Computed values

Crystal	Symmetry	Case	Functional	Remark	Result	measured
Ti2TaBi intermetallic	-	(110) surface slab, ca. 12 Å thick	hybrid DFT (HSE06)	-	density of states N(E) averaged over approximately E_F ± 0.2 eV 0.519 states/eV per atom	-
C40 TaSi2	P6422	-	hybrid DFT (HSE06)	-	formation energy per atom -0.54 eV/atom	formation enthalpy = -119.2 kJ/mol (298 K)
tetragonal Ba3SiO5	I4/mcm, tetragonal	Au_{Si}, 1/4 substitution	vdW-DF-C09	-	total spin magnetic moment of the cell 1 μB; largest atomic spin magnetic moment 0.218 μB	-
orthorhombic tantalum titanium chromium phosphide Ta2TiCr3P3	Amm2, orthorhombic	-	optB88-vdW	-	formation energy per atom -0.74 eV/atom	-
stannite HgCu2GeS4	I-42m, tetragonal	Pd_{Hg}, 1/4 substitution	DFT-PBEsol	doubtful: the moment doesn't fit the electron count, so bands are partly filled on this k-mesh	total spin magnetic moment of the cell 0.594 μB; largest atomic spin magnetic moment 0.163 μB	-
monoclinic WSe3O12	C2, monoclinic	-	DFT-PBEsol	-	formation energy per atom -0.71 eV/atom	-
trigonal Cs2SiH6	P-3m1, trigonal	(11-20) surface, 11.5 Å thick film	PBEsol+D3	-	theoretical E_g 1.89 eV	-
tetragonal Nb3VRu4 intermetallic	P4/mmm, tetragonal	-	DFT (LDA)	-	density of states N(E) averaged over approximately E_F ± 0.4 eV 0.947 states/eV per atom	-
tetragonal MgLaSn intermetallic	P4/nmm, tetragonal	(100) surface, 4.6 Å thick film	HISS	-	theoretical E_g 0.00 eV	-
TiW2	Fd-3m	V substituting for Ti, 1 in 8	DFT-PBEsol	-	density of states N(E) averaged over approximately E_F ± 0.4 eV 0.558 states/eV per atom	-
trigonal gadolinium aluminum silicide GdAl2Si2	P-3m1, trigonal	(11-20) surface, 6.3 Å thick film	DFT-PBEsol	-	average nearest-neighbor distance ⟨d_NN⟩ 2.566 Å; distance between the top and bottom atomic planes of the slab 4.470 Å; minimum nearest-neighbour distance 2.474 Å	-
Hf2Zr3MoN6	P31m	neutral Hf vacancy, 36-atom cell	WC	-	density of states N(E) averaged over approximately E_F ± 0.4 eV 0.395 states/eV per atom	-